First-principles data

At the HSE06 level, Cr at an interstitial site (Crᵢ) in α-quartz SiO₂ (remark: the guest may have taken a host atom's site) shows a closest chromium–oxygen distance, charge state -2 of 1.94 Å.